Computed values

At the GGA-PBEsol level, a neutral vacancy on the gold sublattice (VAu) in NiAuIn$_{4}$ (P4/mmm) (24-atom host supercell) shows an average DOS within approximately ±0.4 eV of the Fermi level of 0.434 states/eV per atom.